compound & symmetry & system & theory & remark & result \\
\hline
pristine ($\bar{1}$11) facet of monoclinic-phase HfO$_2$ & - & ordered monolayer of the carboxylic acid C12H24O3 (R-COOH → RCOO* + H*, R = 11-hydroxyundecyl, H* on a surface anion), molecular coverage 4.58 nm⁻², 2 per periodic cell & rev-vdW-DF2 & this kind of calculation missed its lab check; such changes were mostly too negative & vacuum level shift ΔE$_{vac}$ on coating, excluding band bending -0.52 eV \\
Si$_{30}$B$_8$O$_{72}$ glass (a borosilicate with cation ratio B:Si = 4:15) & - & one Ar atom, TS geometry, bottleneck site of one supercell, within a ring formed by 7 Si, 1 B and 8 O atoms, centred 1.94 Å from the closest atom of the undistorted network, shortest contact Ar···O = 2.65 Å & r²SCAN+rVV10 & the glass is a bond-switching model & argon partial charge from Bader analysis -0.01 e; maximum host-atom displacement 0.73 Å; glass-network distortion energy ΔE$_{dist}$ 0.75 eV \\
gas-phase dissociative ionization e⁻ + Ru(CO)4(NCMe) → Ru(CO)4⁺ + MeCN + 2 e⁻ & - & NCMe: acetonitrile & PBE0-D3(BJ)//ωB97X-D3(BJ) & not checked against measurements & 0 K thermochemical threshold energy 8.36 eV \\
2H-MoS$_2$ & - & bismuth at the sulfur position & r²SCAN+rVV10 & - & Bader charge on Bi for defect charge state q = 0 0.45 e; Bader charge on Bi for defect charge state q = -1 0.30 e \\
gaseous Rh(OH)3 & - & name: trihydroxorhodium & ωB97M-V//ωB97X-D3(BJ) & - & Rh(4d) character of the attached electron's orbital at the anion's equilibrium geometry 79 %; O(2p) character of the attached electron's orbital at the anion's equilibrium geometry 11 %; Rh(5s) character of the attached electron's orbital at the anion's equilibrium geometry 7 %; r$_{rms}$ (added-electron orbital, anion at its optimized geometry) 1.2 Å \\
amorphous InGaZnO4 (cooled at 3 K/ps) & - & O atom (bonded to 2 In and 1 Zn; 3.84 Å from the defect) at an O vacancy (charge +2; the missing O was bonded to 2 In and 1 Zn; nearest metals In at 2.2 Å, Zn at 2.5 Å, Ga at 2.9 Å, In at 3.4 Å and Zn at 3.5 Å) & LAK on r²SCAN geometries & such values missed their lab check; a learned potential made the glass & oxygen-17 quadrupolar coupling C_Q 5.06 MHz \\
gaseous InCl2 & - & name: indium dichloride & ωB97M-V//ωB97X-D3(BJ) & - & In(5s) character of the attached electron's orbital at the anion's equilibrium geometry 46 %; Cl(3p) character of the attached electron's orbital at the anion's equilibrium geometry 37 %; In(5p) character of the attached electron's orbital at the anion's equilibrium geometry 14 %; r$_{rms}$ (added-electron orbital, anion at its optimized geometry) 2.2 Å \\
H-passivated Si(001)-2×1, except at the reaction site, with a single As atom in the closest non-bonded top-layer site of the same type & - & reaction SiH2Cl2(g) → SiH2Cl* + Cl* (dissociative adsorption) at the two atoms of one dimer (bare Si and bare Si), H-free As, 2.36 nm² cell & transition-state theory on r²SCAN+rVV10 & this method missed its lab check on barriers & log10 of the surface reaction rate constant in s⁻¹, starting from the adsorbed state, at 800 °C 11.5; log10 of the surface reaction rate constant in s⁻¹, starting from the adsorbed state, at 1000 °C 11.6 \\
a-InGaZnO (In:Ga:Zn = 1:2:1) & - & O atom (bonded to 2 Ga and 1 Zn at 1.86 to 2.06 Å), pristine structure from quench run 1 & LAK on r²SCAN geometries & such values missed their lab check; a learned potential made the glass & oxygen-17 quadrupolar coupling C_Q 3.51 MHz \\
amorphous In-Ga-Zn oxide (In:Ga:Zn = 2:2:1) & - & O atom (of a hydroxyl; neighbours Zn at 2.00 Å (which has 4 O), In at 2.18 Å (6 O); H at 0.976 Å; 0.98 Å from the defect) at interstitial H (charge +1; as a hydroxyl; nearest metals Zn at 2.4 Å, Zn at 2.4 Å, In at 2.7 Å, In at 3.4 Å and Ga at 3.5 Å), 1 eV broadening, energy scale calibrated to ZnO's measured peak & r²SCAN with half a core hole & such values missed their lab check; a learned potential made the glass & O K-edge absorption onset at a cross section of 0.25 Mb 533.34 eV; intensity-weighted mean energy of the O K-edge absorption (528–548 eV) 539.66 eV; E$_{peak}$ (O K-edge XAS, peak 1 of 2) 538.9 eV; absorption peak position E$_{peak}$ at the O K edge (peak 2 of 2) 545.4 eV \\
the reaction CH2C(CH)N* + O* → CHC(CH)N* + OH* on Mo(111) & - & - & rev-vdW-DF2 & this method missed its lab check & activation barrier from reactants adsorbed at infinite separation 1.55 eV \\
OH-terminated amorphous SiO$_2$ (4.1 OH nm⁻²) & - & Cl atom (in a molecule with no bond to the surface; bonded to Si; accepting 2 H bonds from O) of intact adsorbed SiMe3Cl, adsorbed at a surface density of 0.69 × 10¹⁴ per cm² & r²SCAN on r²SCAN+rVV10 geometries & one small patch, and a learned potential made the glass; the surface is metastable, as it has a lower form & ground-state Bader charge of Cl -0.77 e; atoms-in-molecules (AIM) charge on Cl with the core vacancy present and its charge counted -0.01 e; screening electrons gained by the adsorbate with the core hole (Bader count, which overstates charge transfer) 0.09 \\
alpha-Tl & - & after r2SCAN structural relaxation & LAK & - & (ρ₀λ)_a, constant mean free path 13.4 ×10⁻¹⁶ Ω m²; resistivity–mean free path product for transport along c, constant-λ approximation 8.89 ×10⁻¹⁶ Ω m²; ρλ product (constant mean free path, from the direction-averaged conductivity) 11.5 ×10⁻¹⁶ Ω m² \\
initially bare Ru(0001), then modified (added H: 4.0 per nm²) & - & recoil ejection of H from the surface, kick along the outward normal to the H atom, which has 3 H-Ru bonds to the surface and is outermost, 0.76 nm² cell at 0 K & RPBE on r²SCAN geometries & the same calculation in r2SCAN missed its lab check on differences between elements' cohesive energies & unrelaxed removal energy of neutral H (all atoms fixed) 2.75 eV \\
dissociative electron attachment to gas-phase SnH$_2$I$_2$ yielding I⁻ and SnH$_2$I & - & - & PBE0-D3(BJ)//ωB97X-D3(BJ) & not checked against measurements & 0 K thermochemical threshold energy -0.31 eV \\
clean Si(001)-(2×1) & - & reaction SiHCl3(g) → SiHCl2* + Cl* (dissociative adsorption; the two halves go to the two atoms of one dimer) at whichever two nearby dimer atoms give the lowest path (bare Si and bare Si), surface cell area 2.36 nm² & transition-state theory on HSE06-D3(BJ)//r²SCAN+rVV10 & r2SCAN+rVV10 missed its lab check on barriers; a barrierless path may exist & log10 of the surface reaction rate constant in s⁻¹, starting from the adsorbed state, at 800 °C 11.3; log10 of the surface reaction rate constant in s⁻¹, starting from the adsorbed state, at 1000 °C 11.4 \\
bare (111)-oriented copper surface & - & ordered monolayer of the thiol C6H6S (R-SH → RS* + ½ H2, R = phenyl), molecular coverage 3.64 nm⁻², 1 per periodic cell & rev-vdW-DF2 & without the metal adatoms that real thiolates bind & avg. no. of bonds to substrate 3 per molecule; average adsorbate–substrate bond length d(S–Cu) 2.43 Å \\
bare Au(111) & - & ordered monolayer of the thiol C7H8S (R-SH → RS* + ½ H2, R = benzyl), 4.58 molecules per nm², 2 per cell & r²SCAN+rVV10 on rev-vdW-DF2 geometries & not checked against measurements; without the herringbone reconstruction & substrate workfunction (WF) before SAM deposition 5.29 eV \\
an isolated pair of neutral Sn and Xe atoms & - & lowest electronic state found, positive if the Xe end is positive & scalar-relativistic r²SCAN & - & dipole moment function μ(R) at R = 0.8 Å -0.87 D; dipole moment function μ(R) at R = 0.9 Å 0.42 D; dipole moment function μ(R) at R = 1 Å 1.90 D; dipole moment function μ(R) at R = 1.1 Å 2.83 D; dipole moment function μ(R) at R = 1.2 Å 3.41 D; dipole moment function μ(R) at R = 1.3 Å 3.81 D \\
isolated system of one neutral sodium atom and one neutral xenon atom & - & lowest-energy electronic solution found, vs. two non-interacting atoms & scalar-relativistic Hartree-Fock & not checked against measurements & energy relative to the separated atoms at R = 0.2 Å 10472.6 eV; energy relative to the separated atoms at R = 0.25 Å 6466.3 eV; energy relative to the separated atoms at R = 0.3 Å 4308.0 eV; energy relative to the separated atoms at R = 0.4 Å 2138.4 eV; energy relative to the separated atoms at R = 0.45 Å 1549.7 eV; energy relative to the separated atoms at R = 0.5 Å 1151.7 eV \\
orthorhombic TiSi$_2$ & Fddd, No. 70 & free-standing 0.64 nm thick (001) film, slab of 3 atomic planes plus an ordered array of 5.1 hydrogen adatoms per nm² on the upper face, indexed with a shortest and c longest & PBEsol on rescaled r²SCAN geometries & this method missed its lab check on elements' work functions & work function Φ averaged over both faces 4.03 eV \\
methyl-terminated OSG (SiCOH) with Me/Si ≈ 0.33 (Si$_{30}$C$_{10}$O$_{55}$H$_{30}$ cell) & - & one Ne atom, lowest-energy site in one cell, centered 2.94 Å from the nearest atom of the pristine glass, shortest contact Ne–H 2.95 Å & r²SCAN on r²SCAN+rVV10 geometries & not checked against measurements; the glass is a bond-switching model & incorporation energy relative to the isolated gas species (negative if bound) -0.05 eV \\
the reaction Al(CH3)Br* → AlBr* + CH3* on Al/Sc-terminated Al3Sc(111) & - & - & harmonic transition-state theory on RPBE//rev-vdW-DF2 & - & log10(k$_1$/s⁻¹), forward step, T = 200 °C -0.6; log10(k$_1$/s⁻¹), forward step, T = 300 °C 1.6; log10(k$_1$/s⁻¹), forward step, T = 400 °C 3.1; log10 of the backward rate constant in site⁻¹ s⁻¹ at 300 °C and unit coverages 5.4 \\
SiO$_2$ on polar 4H-SiC surfaces & - & added N atom (bonded to 3 C at 1.55 to 1.59 Å; 3.2 Å into the 4H-SiC from the interface at the Si face (0001) of 4H-SiC) at a C vacancy with 3 N in place of 3 Si beside it (charge +3; 3.7 Å into the 4H-SiC from the interface at the Si face (0001) of 4H-SiC) in a stack & r²SCAN ΔSCF on HSE06 geometries & atoms' shifts narrowly missed their lab check; one small model of the interface; includes a wider rearrangement of the stack; atoms move off their sites & N 1s BE (vs. 4H-SiC VBM, calibrated to one measured line) 399.06 eV \\
monoclinic Ga$_2$O$_3$ & - & tin at the gallium position, charge +1, on the Ga site with 6 O at 1.94 to 2.07 Å, atom: Ga with 6 O at 1.92 to 2.13 Å, 3.1 Å from the defect & r²SCAN ΔSCF & such values missed their lab check, which had only other elements & Ga 2p binding energy shift with respect to the corresponding site in the pristine bulk 0.46 eV; Ga 2p XPS chemical shift vs. the mean of all gallium sites in the defect-free crystal 0.41 eV; initial-state contribution to the Ga 2p core-level shift relative to the same site in the perfect crystal 0.46 eV; final-state contribution to the Ga 2p core-level shift relative to the same site in the perfect crystal 0.00 eV \\
W (110), bare & - & bis(tert-butylimido)bis(dimethylamido)molybdenum adsorbed on a full inhibitor layer of ethanol (bound by EtOH → C2H5O* + ½ H2; 6.7 per nm²), 1.48 nm² surface unit cell & r²SCAN+rVV10 & - & minimum distance between hydrogen atoms of the molecule and hydrogen atoms of the inhibitors 2.20 Å; precursor Mo height above the top non-hydrogen atom of the undisturbed layer 3.7 Å; sum of the Bader net atomic charges over the adsorbed molecule 0.01 e \\
the gas-phase reaction CH3NCHC(CH2)OH → CH2CCHNCH2 + H2O & - & - & optB88-vdW//PBE0-D3(BJ) & the same calculation in ωB97M-V missed its lab check on main-group barriers & Eyring activation enthalpy at 298 K (single step) 309.8 kJ mol⁻¹ \\
monoclinic HfO$_2$(010) sandwiched between TiN(001) electrodes & - & La on Hf's site (2.8 Å into the monoclinic HfO2(010) from the electrode's outer plane; nearest its centre are La at 0.0 Å, O at 2.2 Å and O at 2.4 Å) in a stack & PBEsol on r²SCAN geometries & atoms' shifts narrowly missed their lab check; one small model of the interface; the stack has a lower, rebuilt form & defect-induced O 1s BE shift in the initial-state approximation (one atom, 2.2 Å from the defect center) -0.55 eV; initial-state O 1s binding-energy shift caused by the defect (mean over 2 atoms 2.4 Å from the defect's centre, the 3rd highest in value of 3 sorts there) -0.33 eV; defect-induced O 1s BE shift without final-state effects (one atom 2.4 Å from the defect center, 2nd highest signed value of the 3 site types there) -0.08 eV; initial-state O 1s core-level shift (CLS) in binding energy due to the defect for a single atom at 2.4 Å from its centre (highest in value of 3 inequivalent sites there) 0.00 eV; defect-induced O 1s BE shift in the initial-state approximation (one atom, 2.5 Å from the defect center) -0.32 eV; defect-induced O 1s BE shift in the initial-state approximation (one atom, 2.8 Å from the defect center) 0.02 eV \\
near-interface Mg_Ga in an a-Al$_2$O$_3$/a-InGa$_3$Zn$_2$O$_8$ stack & - & z = 2.3 Å into amorphous InGa$_3$Zn$_2$O$_8$, with z = 0 at interface 1 & HSE06 & one site in one model; shallow levels aren't counted & q(E$_F$ = E$_{VBM}$), a-InGa$_3$Zn$_2$O$_8$ 0.00 e; equilibrium charge state at E$_F$ = E$_C$ in a-InGa$_3$Zn$_2$O$_8$ -1 e \\
few-layer MoSe$_2$ (7 layers, AbA BcB CaC AbA BcB CaC AbA stacking order) & - & sites labeled bottom to top, uppercase for anions and lowercase for cations & HSE06 on r²SCAN+rVV10 geometries & not checked against measurements & vacuum-aligned VBM at Γ (upper-side vacuum) -5.499 eV; layer-projected weight of the valence band maximum (VBM) on layer 1 from the bottom 0.00 %; layer-projected weight of the valence band maximum (VBM) on layer 2 from the bottom 0.00 %; layer-projected weight of the valence band maximum (VBM) on layer 3 from the bottom 1 %; layer-projected weight of the valence band maximum (VBM) on layer 4 from the bottom 9 %; layer-projected weight of the valence band maximum (VBM) on layer 5 from the bottom 30 % \\
CO on clean NiAl(110) & - & coverage 1.08 × 10¹⁴ cm⁻², molecular state & r²SCAN+rVV10 & - & closest bonding distance of adsorbate C to surface Ni 1.75 Å; maximum change in C–O bond length upon adsorption 0.020 Å \\
rutile TiO$_2$ & - & magnesium at the titanium position, charge -1, spin 1/2, about Cs symmetry, nucleus: O with 1 Mg at 2.08 Å and 2 Ti at 2.08 to 2.10 Å, with the most spin & DD-PBE0 on HSE06 geometries & this charge is never the stable one & ¹⁷O hyperfine coupling (A$_{xx}$ + A$_{yy}$ + A$_{zz}$)/3 -39.1 MHz; ¹⁷O axial hyperfine parameter b with A∥ = a + 2b -123 MHz; e²qQ/h for ¹⁷O -13.8 MHz; site spin magnetisation (Voronoi-cell integration) 0.832 electrons \\